First-principles data

Q: What does r²SCAN give for ZrTi2N [Cmmm]?
A: The E_f is -1.11 eV atom⁻¹.

Task: estimate the r²SCAN result for Zr3Si2S [Pmmn].
Answer: shear modulus μ 83 GPa and modulus of elasticity in tension 208 GPa

Task: estimate the r²SCAN result for NiCo3Sn6Te6 (0 1 -1) [P1].
Answer: surface energy per unit area 0.69 J m⁻²

Q: What does r²SCAN give for Cu3CdPd12S7 [R3m]?
A: The shear modulus μ is 38 GPa and the modulus of elasticity in tension is 104 GPa.